Relaxed structures from a DFT study of Mn on Ge's site at the 90° Shockley partial in Ge (Fd-3m)

They can include metastable forms and reference structures, such as a clean host or a free molecule. Learned potentials proposed many of the starting structures, and made any amorphous part.

The host after the guest has left (Ge576), relaxed in r2SCAN:
576
Lattice="19.6666 -19.7399 -0.006 21.9507 19.7399 -0.0039 0 0 16.0607" pbc="T T T"
Ge 17.185 -13.557 0.049
Ge 24.105 -13.558 0.038
Ge 19.497 -12.735 0.037
Ge 26.372 -12.689 0.026
Ge 12.456 -10.28 0.035
Ge 14.795 -9.447 -0.002
Ge 10.131 -6.04 0.05
Ge 32.077 6.052 0.047
Ge 27.413 9.459 -0.002
Ge 22.743 10.286 -0.006
Ge 29.752 10.292 0.033
Ge 15.835 12.701 0.033
Ge 22.71 12.748 0.04
Ge 18.102 13.57 0.044
Ge 25.022 13.569 0.049
Ge 21.936 -16.855 0.101
Ge 17.29 -16.018 0.095
Ge 7.799 -6.943 0.056
Ge 10.119 -3.517 0.071
Ge 33.17 -3.017 0.113
Ge 5.274 -2.868 0.116
Ge 36.934 2.88 0.111
Ge 9.039 3.029 0.114
Ge 32.089 3.53 0.069
Ge 4.539 3.729 0.101
Ge 34.409 6.956 0.051
Ge 18.002 16.023 0.102
Ge 24.917 16.03 0.095
Ge 20.271 16.867 0.106
Ge 39.622 -0.412 0.197
Ge 2.583 0.424 0.204
Ge 4.938 -0.407 0.269
Ge 37.267 0.42 0.267
Ge 32.722 -0.639 0.545
Ge 9.485 0.651 0.548
Ge 30.345 -0.657 1.487
Ge 11.861 0.668 1.489
Ge 16.447 -0.414 1.76
Ge 23.399 -0.402 1.822
Ge 18.807 0.415 1.822
Ge 25.759 0.426 1.757
Ge 29.775 -10.224 1.932
Ge 32.087 -7.09 1.93
Ge 18.335 -6.987 1.949
Ge 25.229 -6.987 1.936
Ge 20.665 -6.161 1.938
Ge 27.529 -6.183 1.912
Ge 20.776 -3.699 1.895
Ge 27.588 -3.743 1.873
Ge 13.729 -3.628 1.896
Ge 29.901 -3.038 1.858
Ge 16.133 -2.863 1.888
Ge 23.109 -2.855 1.883
Ge 19.099 2.867 1.886
Ge 26.075 2.875 1.888
Ge 12.307 3.049 1.86
Ge 28.478 3.64 1.894
Ge 21.431 3.711 1.897
Ge 14.62 3.755 1.874
Ge 14.678 6.194 1.916
Ge 21.542 6.173 1.941
Ge 16.978 6.999 1.94
Ge 10.12 7.102 1.933
Ge 12.432 10.236 1.939
Ge 22.956 -12.73 2.039
Ge 15.972 -10.27 2.01
Ge 22.918 -10.275 1.991
Ge 18.301 -9.453 1.994
Ge 11.288 -9.421 2.044
Ge 25.208 -9.432 1.977
Ge 11.303 -6.91 2.045
Ge 34.358 -6.246 2.041
Ge 13.663 -6.113 1.957
Ge 28.544 6.126 1.957
Ge 7.85 6.257 2.045
Ge 30.903 6.922 2.042
Ge 23.872 7 1.951
Ge 16.999 9.445 1.983
Ge 30.919 9.433 2.041
Ge 23.906 9.466 1.996
Ge 19.29 10.287 1.996
Ge 26.236 10.282 2.01
Ge 19.251 12.743 2.045
Ge 18.48 -16.847 2.111
Ge 20.771 -16.017 2.101
Ge 13.671 -13.584 2.069
Ge 20.663 -13.561 2.051
Ge 15.996 -12.743 2.051
Ge 6.586 -6.144 2.069
Ge 34.298 -3.814 2.107
Ge 6.506 -3.669 2.109
Ge 36.519 -2.884 2.114
Ge 8.825 -2.767 2.119
Ge 33.382 2.78 2.117
Ge 5.687 2.896 2.119
Ge 35.702 3.681 2.104
Ge 7.909 3.825 2.11
Ge 26.211 12.756 2.051
Ge 21.544 13.573 2.054
Ge 21.436 16.03 2.104
Ge 23.727 16.859 2.112
Ge 1.469 -0.417 2.205
Ge 40.737 0.429 2.197
Ge 36.158 -0.432 2.3
Ge 6.048 0.445 2.3
Ge 8.429 -0.324 2.485
Ge 33.777 0.336 2.482
Ge 12.928 -0.311 3.571
Ge 29.281 0.322 3.571
Ge 26.88 -0.413 3.739
Ge 15.326 0.426 3.742
Ge 19.926 -0.417 3.836
Ge 22.279 0.43 3.836
Ge 28.629 -9.443 3.942
Ge 28.63 -7.024 3.925
Ge 30.945 -6.322 3.926
Ge 24.116 -6.145 3.938
Ge 30.95 -3.921 3.891
Ge 17.282 -3.697 3.902
Ge 24.219 -3.686 3.895
Ge 19.643 -2.872 3.899
Ge 26.537 -2.859 3.871
Ge 12.559 -2.76 3.895
Ge 29.649 2.772 3.892
Ge 15.67 2.872 3.873
Ge 22.565 2.884 3.901
Ge 17.988 3.698 3.897
Ge 24.925 3.71 3.902
Ge 11.257 3.933 3.893
Ge 18.091 6.158 3.942
Ge 11.261 6.334 3.929
Ge 13.577 7.036 3.928
Ge 13.578 9.454 3.949
Ge 26.372 -12.688 4.041
Ge 19.464 -10.274 4.007
Ge 26.339 -10.254 3.99
Ge 14.795 -9.447 4.013
Ge 21.775 -9.445 3.993
Ge 14.825 -6.963 3.969
Ge 21.806 -6.985 3.951
Ge 17.179 -6.164 3.952
Ge 25.028 6.176 3.953
Ge 20.401 6.997 3.954
Ge 27.382 6.975 3.969
Ge 20.433 9.457 3.998
Ge 27.412 9.46 4.013
Ge 15.868 10.266 3.996
Ge 22.743 10.286 4.01
Ge 29.752 10.292 4.048
Ge 15.836 12.7 4.049
Ge 21.937 -16.855 4.117
Ge 17.289 -16.018 4.11
Ge 17.185 -13.557 4.065
Ge 24.105 -13.558 4.053
Ge 19.497 -12.735 4.052
Ge 12.455 -10.28 4.051
Ge 7.798 -6.943 4.071
Ge 10.131 -6.039 4.065
Ge 10.119 -3.517 4.086
Ge 33.168 -3.016 4.127
Ge 5.274 -2.868 4.131
Ge 36.933 2.88 4.126
Ge 9.039 3.029 4.129
Ge 32.089 3.53 4.085
Ge 4.539 3.729 4.116
Ge 32.077 6.052 4.063
Ge 34.409 6.956 4.066
Ge 22.709 12.748 4.055
Ge 18.102 13.57 4.059
Ge 25.021 13.569 4.065
Ge 18.001 16.023 4.117
Ge 24.918 16.03 4.111
Ge 20.27 16.867 4.121
Ge 39.624 -0.411 4.212
Ge 2.582 0.424 4.219
Ge 4.938 -0.408 4.284
Ge 37.269 0.42 4.283
Ge 32.721 -0.639 4.561
Ge 9.485 0.651 4.563
Ge 30.345 -0.656 5.504
Ge 11.862 0.668 5.504
Ge 16.446 -0.413 5.775
Ge 23.4 -0.403 5.837
Ge 18.806 0.415 5.838
Ge 25.761 0.426 5.773
Ge 29.775 -10.224 5.948
Ge 32.087 -7.09 5.945
Ge 27.529 -6.182 5.928
Ge 20.776 -3.699 5.91
Ge 27.587 -3.743 5.887
Ge 13.729 -3.628 5.911
Ge 29.9 -3.038 5.873
Ge 16.133 -2.863 5.903
Ge 23.109 -2.856 5.899
Ge 19.098 2.868 5.901
Ge 26.075 2.875 5.903
Ge 12.307 3.049 5.875
Ge 28.478 3.64 5.908
Ge 21.431 3.711 5.913
Ge 14.62 3.755 5.889
Ge 14.678 6.194 5.931
Ge 10.12 7.101 5.948
Ge 15.971 -10.27 6.025
Ge 22.918 -10.275 6.006
Ge 18.301 -9.453 6.009
Ge 25.208 -9.432 5.993
Ge 18.335 -6.988 5.965
Ge 25.229 -6.987 5.951
Ge 20.665 -6.161 5.953
Ge 13.663 -6.113 5.972
Ge 28.544 6.125 5.972
Ge 21.542 6.173 5.957
Ge 16.978 6.999 5.955
Ge 23.872 7 5.966
Ge 16.999 9.445 5.999
Ge 23.906 9.465 6.011
Ge 12.432 10.236 5.954
Ge 19.29 10.287 6.011
Ge 26.236 10.282 6.025
Ge 18.48 -16.847 6.126
Ge 20.771 -16.017 6.115
Ge 13.67 -13.584 6.084
Ge 20.663 -13.561 6.066
Ge 15.996 -12.743 6.066
Ge 22.956 -12.731 6.054
Ge 11.288 -9.42 6.059
Ge 11.303 -6.91 6.06
Ge 34.357 -6.245 6.056
Ge 6.586 -6.144 6.085
Ge 34.297 -3.813 6.122
Ge 6.506 -3.669 6.125
Ge 36.519 -2.883 6.129
Ge 8.825 -2.767 6.134
Ge 33.382 2.779 6.132
Ge 5.687 2.896 6.134
Ge 35.701 3.681 6.119
Ge 7.909 3.825 6.125
Ge 7.85 6.256 6.06
Ge 30.904 6.923 6.057
Ge 30.919 9.433 6.057
Ge 19.251 12.743 6.06
Ge 26.211 12.756 6.066
Ge 21.544 13.573 6.069
Ge 21.436 16.03 6.119
Ge 23.727 16.859 6.127
Ge 1.469 -0.417 6.22
Ge 40.738 0.429 6.213
Ge 36.158 -0.432 6.315
Ge 6.048 0.444 6.316
Ge 8.428 -0.324 6.5
Ge 33.777 0.337 6.497
Ge 12.928 -0.31 7.587
Ge 29.28 0.322 7.588
Ge 26.88 -0.414 7.756
Ge 15.326 0.426 7.758
Ge 28.63 -7.024 7.94
Ge 30.946 -6.323 7.941
Ge 30.948 -3.921 7.906
Ge 17.282 -3.697 7.917
Ge 24.22 -3.686 7.91
Ge 19.643 -2.872 7.914
Ge 26.538 -2.86 7.887
Ge 12.559 -2.76 7.91
Ge 19.926 -0.417 7.851
Ge 22.279 0.43 7.851
Ge 29.648 2.773 7.907
Ge 15.669 2.872 7.888
Ge 22.565 2.884 7.916
Ge 17.988 3.698 7.912
Ge 24.925 3.71 7.917
Ge 11.257 3.933 7.909
Ge 11.261 6.334 7.944
Ge 13.577 7.036 7.943
Ge 19.463 -10.274 8.022
Ge 26.339 -10.255 8.005
Ge 14.795 -9.447 8.028
Ge 21.775 -9.445 8.009
Ge 28.629 -9.443 7.957
Ge 14.825 -6.962 7.985
Ge 21.805 -6.985 7.966
Ge 17.179 -6.164 7.967
Ge 24.116 -6.145 7.954
Ge 18.091 6.157 7.957
Ge 25.028 6.176 7.968
Ge 20.401 6.997 7.969
Ge 27.382 6.974 7.984
Ge 13.578 9.455 7.963
Ge 20.432 9.458 8.014
Ge 27.413 9.459 8.028
Ge 15.868 10.267 8.011
Ge 22.744 10.286 8.025
Ge 21.936 -16.855 8.132
Ge 17.289 -16.018 8.125
Ge 17.185 -13.557 8.08
Ge 24.105 -13.558 8.068
Ge 19.497 -12.735 8.067
Ge 26.371 -12.689 8.056
Ge 12.455 -10.28 8.066
Ge 7.798 -6.943 8.087
Ge 10.13 -6.039 8.08
Ge 10.119 -3.516 8.101
Ge 33.166 -3.017 8.141
Ge 5.274 -2.868 8.146
Ge 36.933 2.88 8.141
Ge 9.039 3.029 8.144
Ge 32.088 3.53 8.099
Ge 4.539 3.729 8.131
Ge 32.076 6.052 8.077
Ge 34.409 6.956 8.082
Ge 29.752 10.292 8.063
Ge 15.834 12.702 8.064
Ge 22.709 12.748 8.07
Ge 18.102 13.571 8.074
Ge 25.021 13.569 8.08
Ge 18.001 16.024 8.131
Ge 24.917 16.03 8.126
Ge 20.27 16.868 8.136
Ge 39.623 -0.411 8.227
Ge 2.583 0.424 8.234
Ge 4.938 -0.408 8.299
Ge 37.267 0.42 8.298
Ge 32.721 -0.639 8.576
Ge 9.485 0.651 8.578
Ge 30.345 -0.657 9.519
Ge 11.861 0.668 9.519
Ge 16.447 -0.413 9.79
Ge 25.758 0.426 9.787
Ge 27.528 -6.183 9.943
Ge 20.776 -3.699 9.925
Ge 27.587 -3.743 9.903
Ge 13.729 -3.628 9.926
Ge 29.9 -3.039 9.889
Ge 16.133 -2.862 9.918
Ge 23.109 -2.856 9.914
Ge 23.398 -0.403 9.852
Ge 18.807 0.415 9.853
Ge 19.099 2.868 9.916
Ge 26.074 2.875 9.918
Ge 12.307 3.049 9.891
Ge 28.478 3.639 9.924
Ge 21.432 3.711 9.928
Ge 14.62 3.755 9.904
Ge 14.678 6.195 9.947
Ge 15.972 -10.27 10.04
Ge 22.918 -10.275 10.022
Ge 29.775 -10.224 9.963
Ge 18.301 -9.453 10.024
Ge 25.208 -9.433 10.008
Ge 32.087 -7.09 9.961
Ge 18.335 -6.987 9.98
Ge 25.228 -6.988 9.966
Ge 20.665 -6.161 9.968
Ge 13.663 -6.113 9.988
Ge 28.544 6.125 9.987
Ge 21.542 6.173 9.972
Ge 16.978 6.999 9.97
Ge 23.872 6.999 9.982
Ge 10.12 7.101 9.964
Ge 16.999 9.445 10.014
Ge 23.906 9.465 10.027
Ge 12.432 10.236 9.969
Ge 19.289 10.288 10.026
Ge 26.236 10.282 10.04
Ge 18.48 -16.847 10.141
Ge 20.771 -16.017 10.131
Ge 13.671 -13.583 10.099
Ge 20.663 -13.561 10.081
Ge 15.996 -12.743 10.081
Ge 22.956 -12.731 10.069
Ge 11.288 -9.421 10.074
Ge 11.303 -6.91 10.075
Ge 34.357 -6.244 10.072
Ge 6.586 -6.144 10.1
Ge 34.296 -3.812 10.136
Ge 6.506 -3.669 10.14
Ge 36.518 -2.884 10.144
Ge 8.825 -2.767 10.149
Ge 33.382 2.78 10.146
Ge 5.687 2.896 10.149
Ge 35.701 3.682 10.134
Ge 7.909 3.825 10.14
Ge 7.849 6.257 10.075
Ge 30.903 6.922 10.072
Ge 30.919 9.433 10.072
Ge 19.251 12.743 10.075
Ge 26.211 12.756 10.081
Ge 21.544 13.573 10.084
Ge 21.435 16.03 10.135
Ge 23.726 16.859 10.142
Ge 1.468 -0.417 10.235
Ge 40.737 0.43 10.228
Ge 36.158 -0.432 10.331
Ge 6.048 0.445 10.331
Ge 8.428 -0.324 10.515
Ge 33.777 0.337 10.512
Ge 12.928 -0.31 11.602
Ge 29.278 0.322 11.6
Ge 26.878 -0.413 11.769
Ge 15.327 0.426 11.773
Ge 30.951 -3.922 11.921
Ge 17.283 -3.697 11.932
Ge 24.22 -3.686 11.925
Ge 19.643 -2.872 11.929
Ge 26.537 -2.859 11.902
Ge 12.559 -2.76 11.926
Ge 19.927 -0.417 11.866
Ge 22.28 0.43 11.867
Ge 29.65 2.772 11.923
Ge 15.669 2.872 11.903
Ge 22.565 2.885 11.931
Ge 17.988 3.698 11.927
Ge 24.925 3.71 11.933
Ge 11.257 3.933 11.924
Ge 19.464 -10.273 12.037
Ge 26.339 -10.255 12.02
Ge 14.795 -9.447 12.044
Ge 21.775 -9.445 12.024
Ge 28.629 -9.443 11.973
Ge 14.825 -6.962 12
Ge 21.806 -6.985 11.981
Ge 28.63 -7.024 11.954
Ge 30.945 -6.324 11.956
Ge 17.179 -6.164 11.982
Ge 24.116 -6.145 11.969
Ge 18.091 6.158 11.972
Ge 25.028 6.176 11.984
Ge 11.261 6.334 11.959
Ge 13.577 7.036 11.959
Ge 20.401 6.997 11.984
Ge 27.382 6.975 12
Ge 13.578 9.455 11.979
Ge 20.432 9.458 12.029
Ge 27.412 9.46 12.043
Ge 15.868 10.267 12.026
Ge 22.743 10.286 12.04
Ge 21.936 -16.855 12.147
Ge 17.288 -16.018 12.14
Ge 17.185 -13.557 12.095
Ge 24.105 -13.558 12.083
Ge 19.497 -12.735 12.082
Ge 26.371 -12.689 12.071
Ge 12.455 -10.28 12.081
Ge 7.798 -6.943 12.102
Ge 10.131 -6.039 12.095
Ge 10.119 -3.516 12.117
Ge 32.09 3.528 12.116
Ge 4.539 3.729 12.146
Ge 32.076 6.051 12.092
Ge 34.408 6.956 12.097
Ge 29.752 10.292 12.078
Ge 15.836 12.7 12.079
Ge 22.709 12.748 12.085
Ge 18.102 13.571 12.09
Ge 25.022 13.569 12.095
Ge 18 16.024 12.147
Ge 24.917 16.03 12.141
Ge 33.168 -3.016 12.157
Ge 5.274 -2.868 12.161
Ge 39.624 -0.411 12.243
Ge 2.582 0.424 12.249
Ge 36.932 2.88 12.156
Ge 9.039 3.029 12.159
Ge 20.269 16.867 12.151
Ge 4.937 -0.408 12.314
Ge 37.269 0.421 12.314
Ge 32.721 -0.637 12.591
Ge 9.485 0.651 12.593
Ge 30.344 -0.656 13.532
Ge 11.862 0.668 13.534
Ge 16.447 -0.413 13.805
Ge 25.761 0.426 13.804
Ge 20.776 -3.699 13.941
Ge 27.589 -3.741 13.918
Ge 13.729 -3.628 13.941
Ge 29.903 -3.039 13.904
Ge 16.133 -2.863 13.934
Ge 23.109 -2.855 13.929
Ge 23.4 -0.403 13.867
Ge 18.807 0.415 13.868
Ge 19.099 2.868 13.931
Ge 26.075 2.875 13.934
Ge 12.307 3.049 13.906
Ge 28.478 3.64 13.938
Ge 21.431 3.711 13.943
Ge 14.62 3.755 13.919
Ge 22.918 -10.275 14.037
Ge 29.775 -10.224 13.978
Ge 18.301 -9.453 14.04
Ge 25.209 -9.432 14.023
Ge 32.087 -7.09 13.975
Ge 18.335 -6.987 13.995
Ge 25.229 -6.987 13.981
Ge 20.665 -6.161 13.984
Ge 27.529 -6.182 13.958
Ge 13.663 -6.113 14.003
Ge 28.544 6.125 14.002
Ge 14.678 6.194 13.962
Ge 21.542 6.173 13.987
Ge 16.978 6.999 13.986
Ge 23.872 7 13.997
Ge 10.12 7.101 13.979
Ge 16.999 9.444 14.029
Ge 23.906 9.465 14.042
Ge 12.433 10.236 13.985
Ge 19.29 10.287 14.042
Ge 20.771 -16.017 14.146
Ge 13.67 -13.584 14.114
Ge 20.663 -13.56 14.096
Ge 15.996 -12.743 14.096
Ge 22.956 -12.73 14.084
Ge 15.972 -10.27 14.056
Ge 11.288 -9.42 14.09
Ge 11.303 -6.91 14.09
Ge 34.357 -6.244 14.085
Ge 6.586 -6.144 14.115
Ge 35.702 3.681 14.15
Ge 7.85 6.256 14.09
Ge 30.904 6.922 14.087
Ge 30.919 9.433 14.087
Ge 26.236 10.282 14.055
Ge 19.251 12.743 14.09
Ge 26.211 12.756 14.096
Ge 21.544 13.573 14.1
Ge 21.435 16.03 14.149
Ge 18.48 -16.847 14.156
Ge 34.298 -3.812 14.152
Ge 6.505 -3.669 14.155
Ge 36.52 -2.885 14.161
Ge 8.825 -2.767 14.164
Ge 40.738 0.43 14.244
Ge 33.384 2.778 14.165
Ge 5.687 2.896 14.164
Ge 7.909 3.825 14.155
Ge 23.726 16.859 14.157
Ge 1.469 -0.417 14.251
Ge 36.157 -0.433 14.345
Ge 6.048 0.445 14.346
Ge 8.428 -0.324 14.53
Ge 33.778 0.336 14.528
Ge 12.928 -0.311 15.617
Ge 29.28 0.323 15.617
Ge 26.88 -0.413 15.786
Ge 15.327 0.426 15.788
Ge 30.952 -3.921 15.937
Ge 17.282 -3.697 15.948
Ge 24.22 -3.685 15.94
Ge 19.643 -2.872 15.944
Ge 26.539 -2.86 15.918
Ge 12.559 -2.76 15.941
Ge 19.927 -0.417 15.881
Ge 22.28 0.43 15.881
Ge 29.649 2.774 15.938
Ge 15.67 2.872 15.918
Ge 22.565 2.885 15.946
Ge 17.988 3.698 15.943
Ge 24.925 3.71 15.948
Ge 11.257 3.933 15.939
Ge 26.339 -10.255 16.035
Ge 21.775 -9.445 16.039
Ge 28.629 -9.442 15.988
Ge 14.825 -6.963 16.015
Ge 21.806 -6.985 15.996
Ge 28.631 -7.023 15.97
Ge 30.946 -6.323 15.971
Ge 17.179 -6.164 15.997
Ge 24.116 -6.145 15.984
Ge 18.091 6.157 15.988
Ge 25.028 6.176 15.999
Ge 11.261 6.334 15.974
Ge 13.577 7.036 15.974
Ge 20.401 6.997 16
Ge 27.382 6.975 16.015
Ge 13.579 9.454 15.994
Ge 20.432 9.458 16.044
Ge 15.868 10.267 16.041
Ge 19.464 -10.273 16.052
